{"formula": "organosilicate glass (SiCOH) with CH2 as a quarter of its bridges (modelled as Si32C16O48H32)", "case": "reaction Si-O + CH3OH → Si-OCH3 + H-O of one molecule with one Si-O bond, at one 1.63 Å bond picked for a low transition state, with the attacked Si bonded to 4 O, and the leaving O to 2 Si at an angle of 134° to the bond", "xc": "r2SCAN on r2SCAN+rVV10 geometries", "remark": "barely checked against measurements; the glass is a bond-switching model; probably about 0.2 eV too low, to judge by coupled cluster on molecules", "E(TS) − E(free molecule) − E(empty glass) [eV]": 1.12, "activation energy relative to the molecule's lowest-energy state next to the bond [eV]": 1.37}
{"formula": "hydroxylated α-cristobalite SiO₂(101) with 4.9 single silanols per nm²", "case": "reaction O-H* + Co(acac)2 → O-Co(acac)* + Hacac (first ligand exchange), surface cell area 1.63 nm²", "xc": "rev-vdW-DF2//r2SCAN+rVV10", "remark": "r2SCAN+rVV10 missed its lab check on barriers; a structure isn't fully relaxed", "E_TS − E(separated reactants) [eV]": -0.60}
{"formula": "amorphous GeSe2", "case": "reaction Ge-Se + H2S → Ge-SH + H-Se of one molecule with one Ge-Se bond, at one 2.36 Å bond picked as typical, with the attacked Ge bonded to 4 Se, and the leaving Se to 2 Ge at an angle of 102° to the bond", "xc": "PBE0-D3(BJ) on r2SCAN+rVV10 geometries", "remark": "barely checked against measurements; a learned potential made the glass; probably about 0.2 eV too low, to judge by coupled cluster on molecules", "E(TS) − E(free molecule) − E(empty glass) [eV]": 0.90, "activation energy relative to the molecule's lowest-energy state next to the bond [eV]": 0.68}
{"formula": "Si₄₀O₇₀ model of amorphous SiOₓ with x = 1.75", "case": "reaction Si-O + HCl → Si-Cl + H-O of one molecule with one Si-O bond, single bond of length 1.65 Å chosen for a low saddle-point energy, nearest neighbours 3 O and 1 Si for the attacked Si and 2 Si for the leaving O, angle at the latter 135°", "xc": "r2SCAN+rVV10", "remark": "barely checked against measurements; the glass is a bond-switching model; probably about 0.2 eV too low, to judge by coupled cluster on molecules", "E(TS) − E(free molecule) − E(empty glass) [eV]": 0.25, "activation energy relative to the molecule's lowest-energy state next to the bond [eV]": 0.59}
{"formula": "La₂Si₂O₇ (amorphous)", "case": "reaction Si-O + NH3 → Si-NH2 + H-O of one molecule with one Si-O bond, at one 1.62 Å bond of the attacked SiO4 unit, selected for low transition-state energy, the leaving O bound to 1 Si and 2 La at 85° and 125° from the bond", "xc": "r2SCAN+rVV10", "remark": "barely checked against measurements; a learned potential made the glass; other bonds change too; probably about 0.2 eV too low, to judge by coupled cluster on molecules; the search is unsure in glasses with a metal; the highest of 3 saddles; a higher saddle may lie on the way", "E(TS) − E(free molecule) − E(empty glass) [eV]": 0.40}
{"formula": "fluorine-terminated bixbyite-type In₂O₃(111) with a F surface density of 3.4 nm⁻²", "case": "ligand transfer F* + Al(CH3)3 → CH3* + AlF(CH3)2, which hands CH3 to a top In atom (originally bonded to 3 O and 3 F; already with 1 CH3 in place of as many F), surface unit cell of 1.78 nm²", "xc": "HSE06-D3(BJ)//r2SCAN+rVV10", "remark": "r2SCAN+rVV10 missed its lab check on barriers; a higher saddle may lie on the way; other bonds change too; the barrier may be largely the molecule's release from another site", "E_TS − E_separated reactants [eV]": -0.46, "barrier for the reverse step, starting from the adsorbed products [eV]": 2.43}
{"formula": "amorphous LaAlO3", "case": "reaction Al-O + H2 → Al-H + H-O of one molecule with one Al-O bond, at one 1.81 Å bond picked as typical, with the attacked Al bonded to 5 O, and the leaving O to 2 Al and 1 La at angles of 114° and 125° to the bond", "xc": "rev-vdW-DF2 on r2SCAN+rVV10 geometries", "remark": "barely checked against measurements; a learned potential made the glass; other bonds change too; probably about 0.2 eV too low, to judge by coupled cluster on molecules; the search is unsure in glasses with a metal; the attacked bond doesn't fully break", "E(TS) − E(free molecule) − E(empty glass) [eV]": 2.55}
{"formula": "ZrSiO₄ (amorphous)", "case": "reaction Zr-O + NH3 → Zr-NH2 + H-O of one molecule with one Zr-O bond, 3-bond average, typical sites", "xc": "rev-vdW-DF2 on r2SCAN+rVV10 geometries", "remark": "barely checked against measurements; a learned potential made the glass; probably about 0.2 eV too low, to judge by coupled cluster on molecules; the search is unsure in glasses with a metal; at some sites the attacked bond doesn't fully break; at some sites it includes a lasting rearrangement of the glass", "E(TS) − E(free molecule) − E(empty glass) [eV]": 2.12}
{"formula": "Si₄₀O₄₀N₁₈C₁₀H₁₄ model of amorphous SiOCN with 11 at.% hydrogen", "case": "reaction Si-O + HCl → Si-Cl + H-O of one molecule with one Si-O bond, search over bonds of this kind, lowest result", "xc": "PBE0-D3(BJ) on r2SCAN+rVV10 geometries", "remark": "barely checked against measurements; the glass is a bond-switching model; probably about 0.2 eV too low, to judge by coupled cluster on molecules", "E(TS) − E(free molecule) − E(empty glass) [eV]": 0.41}
{"formula": "HfSiO₄ (amorphous)", "case": "reaction Si-O + HBr → Si-Br + H-O of one molecule with one Si-O bond, search over bonds of this kind, lowest result", "xc": "rev-vdW-DF2 on r2SCAN+rVV10 geometries", "remark": "barely checked against measurements; a learned potential made the glass; probably about 0.2 eV too low, to judge by coupled cluster on molecules; the search is unsure in glasses with a metal; the molecule may have easier ways to react; the attacked bond doesn't fully break; a higher saddle may lie on the way", "E(TS) − E(free molecule) − E(empty glass) [eV]": 0.44}
{"formula": "organosilicate glass (SiCOH) with one methyl group to three Si (modelled as Si30C10O55H30)", "case": "reaction Si-CH3 + HBr → Si-Br + CH4 of one molecule with one Si-CH3 bond, at one 1.83 Å bond picked as typical, with the attacked Si bonded to 3 O and 1 C, and the leaving C to 3 H and 1 Si at angles of 110°, 110° and 112° to the bond", "xc": "PBE0-D3(BJ) on r2SCAN+rVV10 geometries", "remark": "barely checked against measurements; the glass is a bond-switching model; probably about 0.2 eV too low, to judge by coupled cluster on molecules", "E(TS) − E(free molecule) − E(empty glass) [eV]": 1.73, "activation energy relative to the molecule's lowest-energy state next to the bond [eV]": 1.66}
{"formula": "B- and P-doped silica glass with B:P:Si = 3:2:14 (simulated as Si₂₈B₆P₄O₇₅)", "case": "reaction P=O + H2 → P(H)-OH of one molecule with one P=O bond, d(P=O) = 1.45 Å at one site picked for a low product energy, attacked P coordination 4 O, double-bonded O coordination 1 P", "xc": "r2SCAN on r2SCAN+rVV10 geometries", "remark": "barely checked against measurements; the glass is a bond-switching model; other bonds change too; probably about 0.2 eV too low, to judge by coupled cluster on molecules", "E(TS) − E(free molecule) − E(empty glass) [eV]": 2.16, "activation energy relative to the molecule's lowest-energy state next to the bond [eV]": 1.72}